Calculated properties

RbCs2NbO4 in I-42m by r²SCAN -> Debye temperature from elastic wave velocities 129.6 K
tetragonal Lu₂SrS₂H₄ in I4/mmm by HSE06 (remark: without LO-TO splitting) -> highest-frequency Γ mode without LO–TO splitting 1134 cm-1
tetragonal intermetallic Ir₄PdPt₃ in I4/mmm by HSE06 -> lowest optical phonon frequency at Γ (imaginary shown as negative) 72.96 cm-1
triclinic SnGe₇Si₄ in P1, +1.6% biaxial strain in the (001) plane by MACE-MPA-0 (machine-learned potential) (remark: without LO-TO splitting) -> highest-frequency Γ mode without LO–TO splitting 384 cm-1
orthorhombic intermetallic Mo₃Nb in Cmcm by optB86b-vdW -> computed bandgap 0.00 eV
trigonal ordered Ga₂.₅In₁.₅N₃As in P3m1 by HSEsol -> computed bandgap 0.00 eV
tetragonal intermetallic Ti₂InZn in P4/mmm by rVV10 -> density of electronic states g(E) within roughly 0.2 eV on either side of the Fermi level 1.140 states/eV per atom, mean Fermi velocity ⟨vF⟩ 2.268 10⁵ m/s
CsLiI2 in P4/nmm, +3% uniaxial strain along [001] by GW (G0W0@r2SCAN) -> computed direct band gap 5.994 eV
orthorhombic ordered Zr₀.₅Ti₀.₅GeO₄ in Immm, at 10 GPa by GLLB-SC -> computed direct band gap 3.719 eV
tetragonal copper zinc tin sulfide Cu₂ZnSnS₄ in I-42m by r2SCANh+SOC -> computed direct band gap 0.977 eV
orthorhombic intermetallic Ta₇Mo in Cmmm, -1.6% biaxial strain in the (010) plane by HSE06 -> mean atomic volume 17.5 Å^3/atom
ScRhZn2Cd2 in Imm2 by r²SCAN -> computed bandgap 0.21 eV